Simulation summary

At the PBEsol level, a nitrogen-for-oxygen substitution (site 2 of 3) in Y4S3O4 (Amm2) (on 1 of 12 sublattice sites) shows a substitution energy of 5.6 eV.
At the r²SCAN level, an aluminum-for-gallium substitution (next to 4 Ga and 8 Ni) in δ-Ga3Ni5 (on 1 of 12 sublattice sites) shows a density of states within about 0.4 eV of the Fermi level of 0.451 states/eV per atom.